Task: estimate the PBE+D3(BJ) result for a nanosheet of trigonal La2PI2 (P-3m1) (3-layer).
Answer: mean distance to the nearest neighbour 3.073 Å, height between the outermost atoms 29.11 Å and mean spacing of the layers 10.81 Å

Task: estimate the DFT (PBE) result for a Ga_Sb center in hexagonal Hf3Sb (P6_3/mmc) (substitution level 1/6).
Answer: substitution energy 0.0 eV

Task: estimate the PBE+D3(BJ) result for a V_Sb^{0} center (site 3 of 3) in triclinic BiSb3Te6 (P1) (30-atom host supercell, chemical potentials taken from the elemental phases) (remark: doubtful).
Answer: formation energy 1.6 eV

Task: estimate the DFT (r2SCAN) result for the (100) surface of WHfO4 (Pmmm) (7.6 Å film).
Answer: density of states within about 0.2 eV of the Fermi level 0.190 states/eV per atom

Q: What does RPBE give for a neutral C-on-Ge antisite (next to 4 Ge) in Ge3C (P-4m2) (32-atom cell, Ge-rich) (remark: doubtful: it includes the strain energy of another functional's geometry)?
A: The formation energy is -1.9 eV.

Q: What does PBE+D3(BJ) give for a sheet of MoSTe (R3m) (4 layers) (remark: doubtful)?
A: The work function is 5.8 eV.

Task: estimate the DFT (PBE) result for a V_Al^{0} center in trigonal GaAlN2 (P3m1) (36-atom supercell).
Answer: computed widest gap near the Fermi level 1.960 eV and computed gap between filled and empty levels 0.253 eV

Q: What does DFT (PBE) give for a (10-10)-oriented trigonal Zr3CN2 surface (P-3m1) (8.5-Å-thick slab)?
A: The mean distance to the nearest neighbour is 2.156 Å, the distance between the film's outermost nuclei is 7.161 Å and the shortest distance between two atoms is 2.039 Å.

Task: estimate the DFT (PBEsol) result for the (10-10) surface of LuSc2N3 (P-3m1) (11.2 Å film).
Answer: density of states within about 0.2 eV of the Fermi level 0.241 states/eV per atom

Q: What does vdW-DF-cx give for FeCo2Pd5 (Pm)?
A: The magnetic moment is 1.0 μB/atom.

Q: What does DFT (PBE) give for a V_Zn^{0} center (site 3 of 4) in trigonal MgCdZn4O6 (P3m1) (36-atom supercell) (remark: doubtful: the moment doesn't fit the electron count, so bands are partly filled on this k-mesh)?
A: The net spin moment of the cell is 1.756 μB and the largest spin moment on one atom is 0.331 μB.

Q: What does MACE-MPA-0 (machine-learned potential) give for monoclinic Si5GeN8 (Pm)?
A: The energy of mixing from Si3N4 and Ge3N4 in the P63/m structure is 8.581 meV/atom.

Q: What does DFT (LDA) give for a nanosheet of monoclinic indium monosulfide (InS) (C2/m) (2-layer)?
A: The ionization potential is 5.9 eV.

Q: What does optB88-vdW give for a Li_Cu center in tetragonal CuSnO2 (P4/nmm) (25% Li-doped)?
A: The density of states within about 0.4 eV of the Fermi level is 0.266 states/eV per atom.

Q: What does DFT (PBE) give for monoclinic Ge11Si3 (Cm)?
A: The lattice constant a is 6.974 Å, the lattice constant b is 4.025 Å and the lattice constant c is 23.13 Å.

Task: estimate the DFT (PBE) result for a S_Sn^{0} center in shandite Co3InSnS2 (28-atom supercell) (remark: doubtful: the moment doesn't fit the electron count, so bands are partly filled on this k-mesh).
Answer: net spin moment of the cell 1.83 μB and largest spin moment on one atom 0.237 μB